zinc oxide (ZnO), Ga replacing Zn adjacent to N replacing O, charge +1, spin 1/2, about Cs symmetry, nucleus: N with 1 Ga at 1.89 Å and 3 Zn at 1.99 to 2.15 Å, part of the defect and with the most spin | r²SCAN on HSE06 geometries (remark: in a test radical the isotropic part was over 25% off the all-electron value) | ¹⁴N Fermi contact hyperfine constant 40.6 MHz | nitrogen-14 anisotropic hyperfine parameter (A∥ − a)/2 28.6 MHz
wurtzite GaN (P63mc), Mg on Ga's site next to interstitial F, charge -1, spin 1/2, about Cs symmetry, nucleus: N with 3 Ga at 1.89 to 1.95 Å, with the most spin | r²SCAN on HSE06 geometries (remark: in a test radical the isotropic part was over 25% off the all-electron value) | ¹⁴N Fermi contact hyperfine constant 57.7 MHz | nitrogen-14 anisotropic hyperfine parameter (A∥ − a)/2 38.2 MHz
aluminum nitride (AlN), Ru replacing Al, charge +2, spin 1/2, about Cs symmetry, nucleus: N with 1 Ru at 1.89 Å and 3 Al at 1.95 to 1.97 Å, 1.89 Å from the atom with the most spin, mean of 2 alike | HSE06 hybrid DFT | ¹⁴N Fermi contact hyperfine constant -0.31 MHz | nitrogen-14 anisotropic hyperfine parameter (A∥ − a)/2 3.38 MHz | ¹⁴N NQCC 2.41 MHz | asymmetry parameter η 0.70 | local spin population from Voronoi analysis 0.038 electrons | l = 1 component of the spin population in the atom's PAW sphere 0.022 electrons
c-BN, C replacing N adjacent to a B vacancy, charge 0, spin 1, about C3v symmetry, nucleus: N with 4 B at 1.56 to 1.58 Å, 2.46 Å from the atom with the most spin, mean of 6 alike | r²SCAN on HSE06 geometries (remark: in a test radical the isotropic part was over 25% off the all-electron value) | ¹⁴N Fermi contact hyperfine constant 3.59 MHz | nitrogen-14 anisotropic hyperfine parameter (A∥ − a)/2 1.32 MHz
zinc-blende InP (F-43m), N on P's site next to a vacancy of P, charge 0, spin 1/2, about C1 symmetry, nucleus: N with 4 In at 2.22 to 2.25 Å, part of the defect, 2.25 Å from the atom with the most spin | r²SCAN on HSE06 geometries (remark: this charge is never the stable one; in a test radical the isotropic part was over 25% off the all-electron value) | ¹⁴N Fermi contact hyperfine constant 46.6 MHz | nitrogen-14 anisotropic hyperfine parameter (A∥ − a)/2 3.47 MHz
β-Si3N4, Pb replacing Si, charge -1, spin 1/2, about Cs symmetry, nucleus: N with 2 Si at 1.65 to 1.66 Å and 1 Pb at 2.15 Å, 2.15 Å from the atom with the most spin, mean of 2 alike | HSE06 hybrid DFT (remark: this charge is never the stable one) | ¹⁴N Fermi contact hyperfine constant 64.8 MHz | nitrogen-14 anisotropic hyperfine parameter (A∥ − a)/2 9.46 MHz | ¹⁴N NQCC -1.83 MHz | asymmetry parameter η 0.15 | local spin population from Voronoi analysis 0.184 electrons | local s-channel spin population (PAW-sphere projection) 0.023 electrons
baddeleyite-type HfO2, In replacing Hf adjacent to N replacing O, charge +1, spin 1/2, on the O site with 3 Hf at a mean 2.08 Å, about C1 symmetry, nucleus: N with 1 O at 1.39 Å and 2 Hf at 2.14 to 2.25 Å, part of the defect and with the most spin | r²SCAN on HSE06 geometries (remark: in a test radical the isotropic part was over 25% off the all-electron value) | ¹⁴N Fermi contact hyperfine constant 58.2 MHz | nitrogen-14 anisotropic hyperfine parameter (A∥ − a)/2 40.6 MHz
low quartz (SiO2), N replacing O adjacent to Na at an interstitial site, charge +1, spin 1/2, about C1 symmetry, nucleus: N with 2 Si at 1.72 to 1.73 Å and 1 Na at 2.43 Å, part of the defect and with the most spin | HSE06 hybrid DFT | ¹⁴N Fermi contact hyperfine constant 24.6 MHz | nitrogen-14 anisotropic hyperfine parameter (A∥ − a)/2 40.0 MHz | ¹⁴N NQCC 5.68 MHz | asymmetry parameter η 0.56 | local spin population from Voronoi analysis 0.880 electrons | local s-channel spin population (PAW-sphere projection) 0.020 electrons
rutile SnO2 (P42/mnm), N on O's site next to N on O's site, charge +1, spin 1/2, about C1 symmetry, nucleus: N with 1 N at 1.42 Å and 3 Sn at 2.14 to 2.23 Å, part of the defect, 1.42 Å from the atom with the most spin | HSE06 hybrid DFT (remark: this charge is never the stable one) | ¹⁴N Fermi contact hyperfine constant 1.36 MHz | nitrogen-14 anisotropic hyperfine parameter (A∥ − a)/2 9.67 MHz | local spin population from Voronoi analysis 0.179 electrons | local s-channel spin population (PAW-sphere projection) 0.002 electrons | l = 1 component of the spin population in the atom's PAW sphere 0.104 electrons
sinoite (Si2N2O), Al replacing Si adjacent to Al replacing Si, charge -1, spin 1/2, about C1 symmetry, nucleus: N with 2 Si at 1.68 to 1.70 Å and 1 Al at 1.82 Å, 2.85 Å from the atom with the most spin | r²SCAN on HSE06 geometries (remark: in a test radical the isotropic part was over 25% off the all-electron value) | ¹⁴N Fermi contact hyperfine constant 7.56 MHz | nitrogen-14 anisotropic hyperfine parameter (A∥ − a)/2 2.64 MHz
magnesium oxide (MgO), N replacing O adjacent to N replacing O, charge +2, spin 1, about D2h symmetry, nucleus: N with 1 N at 1.30 Å and 4 Mg at 2.03 to 2.32 Å, part of the defect and with the most spin, mean of 2 alike | HSE06 hybrid DFT | ¹⁴N Fermi contact hyperfine constant 10.6 MHz | nitrogen-14 anisotropic hyperfine parameter (A∥ − a)/2 -11.6 MHz | ¹⁴N NQCC 1.78 MHz | asymmetry parameter η 0.29 | local spin population from Voronoi analysis 0.847 electrons | local s-channel spin population (PAW-sphere projection) 0.018 electrons
4H-SiC (P63mc), Mg replacing Si adjacent to N replacing C, 4H polytype, charge +1, spin 1, on the hexagonal site of C and the quasi-cubic site of Si, about Cs symmetry, nucleus: N with 3 Si at 1.83 Å and 1 Mg at 2.04 Å, part of the defect, 3.48 Å from the atom with the most spin | PBEsol on HSE06 geometries | ¹⁴N Fermi contact hyperfine constant -0.03 MHz | nitrogen-14 anisotropic hyperfine parameter (A∥ − a)/2 -0.15 MHz | ¹⁴N NQCC -2.13 MHz | local spin population from Voronoi analysis 0.009 electrons
hexagonal La2O3 (P-3m1), N replacing O adjacent to H at an interstitial site, charge -1, spin 1/2, on the O site with 6 La at a mean 2.73 Å, about C3v symmetry, nucleus: N with 1 H at 1.05 Å and 6 La at 2.67 to 2.83 Å, part of the defect, 1.05 Å from the atom with the most spin | DD-PBE0 on HSE06 geometries (remark: this charge is never the stable one) | ¹⁴N Fermi contact hyperfine constant 2.63 MHz | nitrogen-14 anisotropic hyperfine parameter (A∥ − a)/2 1.93 MHz | ¹⁴N NQCC 2.89 MHz | local spin population from Voronoi analysis 0.051 electrons